At the HSE06 level, an O vacancy with added 2 H near the interface of amorphous ZrO2 on amorphous Al2O3 (0.1 Å into the amorphous Al2O3 from interface 1) (remark: one site in one model; the passivant doesn't stay bonded at the defect; this method missed its lab check) shows an isotropic hyperfine coupling constant A_iso of the 27Al nucleus with the most spin density, charge state +3 of 344.6 MHz.